Calculated properties

[PW91] HfVO4 in Pmc21: net magnetic moment μ = 0.17 Bohr magnetons per atom